compound & system & method & remark & result \\
\hline
a-SiO$_{2}$ surface at a coverage of 4.1 OH/nm² & band of the Si-O stretch of OH bonded to Si (mixed with the bend of OH bonded to Si; motion of the slab's own bonds; one mode per cell) at the reacting site after the step O-H* + SiH2I2 → O-SiH2I* + HI, 1.5 nm² cell & r2SCAN+rVV10 & one small patch, and a learned potential made the glass; the product may have lower forms & d$_{avg}$ of the bonds involved in the stretching mode 1.628 Å; longitudinal Cartesian force constant between the bonded atoms 26.1 eV/Å²; assigned motion's contribution to the vibrational band 56 % \\
Cl-covered Si(110) surface & band of the antisymmetric Si-Cl stretch of Cl bonded to Si (2 modes per cell) at the reacting site after the step SiCl2(g) + Cl* → SiCl3* (at a surface Si atom), 1.3 nm² cell & r2SCAN+rVV10 & the product may have lower forms & d$_{avg}$ of the bonds involved in the stretching mode 2.036 Å; longitudinal Cartesian force constant between the bonded atoms 15.1 eV/Å² \\
otherwise H-covered 4H-SiC(000-1) with bilayer steps & band of the Si-H stretch of SiH3 bonded to Si (the lower in wavenumber of 2 such; one mode per cell) at the reacting site after the step SiH4(g) → SiH3* + H* (at an atom of a step's edge and the lower terrace's nearest (bare Si and bare C); with very narrow terraces), 2.6 nm² cell & r2SCAN+rVV10 & the product may have lower forms & d$_{avg}$ of the bonds involved in the stretching mode 1.495 Å; longitudinal Cartesian force constant between the bonded atoms 15.7 eV/Å² \\
β-Si$_{3}$N$_{4}$(0001) with surface densities of 6.0 nm⁻² for NH$_{2}$ and 6.0 nm⁻² for NH & band of the N-H stretch of hydrogen-bonded NH2 bonded to two Si (the higher in wavenumber of 2 such; one mode per cell) at the reacting site before the step N-MoF5* + NH3 → N-MoF4(NH2)* + HF (earlier: MoF6 binds at N-H and loses F as HF; one surface proton had also moved), 1.5 nm² cell & r2SCAN+rVV10 & - & d$_{avg}$ of the bonds involved in the stretching mode 1.044 Å; longitudinal Cartesian force constant between the bonded atoms 29.1 eV/Å²; H-bond contact distance between H and N 1.80 Å \\
hydroxylated α-Al$_{2}$O$_{3}$(0001) with a bridging OH density of 15.3 nm⁻² & band of the antisymmetric Hf-Cl stretch of Cl bonded to Hf (one mode per cell) at the reacting site after the step O-H* + HfCl4 → O-HfCl3* + HCl, 1.4 nm² cell & DFT (PBEsol) & the product may have lower forms & d$_{avg}$ of the bonds involved in the stretching mode 2.404 Å \\
NH$_{2}$/H-terminated AlN(10$\bar{1}$0) (one NH$_{2}$ on each surface Al, one H on each surface N) & band of the antisymmetric N-C stretch of CH3 bonded to N (mixed with the skeletal bend at Hf bonded to five N; 2 modes per cell) at the reacting site after the step N-H* + Hf(NMe2)4 → N-Hf(NMe2)3* + HNMe2, 0.9 nm² cell & DFT (PBEsol) & the product may have lower forms & d$_{avg}$ of the bonds involved in the stretching mode 1.443 Å \\
aminated monoclinic HfO2(001), with 3.8 bridging NH2 and 3.8 bridging OH per nm² & band of the antisymmetric N-H stretch of NH2 bonded to two Hf (4 modes per cell), 1.1 nm² cell & rev-vdW-DF2 & - & d$_{avg}$ of the bonds involved in the stretching mode 1.023 Å \\